DFT results

Q: What does r2SCAN+rVV10 give for interstitial C at the coincidence interface of NiAl(110) with two sheets of graphene (most stable site, one solute atom per 1.04 nm², matched at 9:20 surface cells, rotated by 30°, graphene strained by 0.8% and -1.2%) (remark: an idealized interface, with no sites tried inside the graphene)?
A: The r_min(C–Ni) measured from the solute is 1.79 Å, the r_min(C–Al) measured from the solute is 2.05 Å, the Bader charge of the C solute is -1.91 e, the Hirshfeld magnetic moment of the C solute is 0.00 μB and the Voronoi volume of the C solute is 11.4 Å³.